Computed values

[ωB97M-V/SMD//B3LYP-D4] the first intermediate in the aqueous cleavage of the Nb-N bond of NbO(OH)2-NHNbO(OH)2 (a cluster model of the oxidised surface of a nitride of Nb) by H2O2 (keeping its O-O bond), 3 further explicit waters, etchant at 1 mol/L, a path on which the metal first binds the new group; at this point: with the bond whole and a new group other than water on the metal: Nb–N(leaving group) Wiberg bond index = 0.39, intrinsic atomic orbital (IAO) charge on the Nb center = 1.82 e, leaving-nitrogen IAO charge = -0.96 e